| crystal | case | theory | remark | result |
|---|---|---|---|---|
| P on Si's site with added H near the interface of nitrided SiO2 on 4H-SiC(11-20) | 2.2 Å into the 4H-SiC from interface 1 | TASK | one site in one model; its depth differs with its charge; the same calculation in HSE06 missed its lab check | trap energy ET − EV for the +2/0 transition, with EV of 4H-SiC 1.90 eV |
| an O vacancy with added F near the interface of Al2O3 on 4H-SiC(0001) | 0.8 Å into the amorphous Al2O3 from interface 1, the Si face, (0001), of 4H-SiC against Al2O3 | r2SCAN meta-GGA | one site in one model; one charge is only metastable; the glass itself may hold the carrier; includes a wider rearrangement of the stack; the same calculation in HSE06 missed its lab check | trap energy ET − EV for the +1/0 transition, with EV of 4H-SiC 3.17 eV |